DFT results

Calculations on CaNi2Sn [R-3m] with DFT-r2SCAN yield a resistivity times mean free path along worst axis of 32.6 ×10⁻¹⁶ Ω m².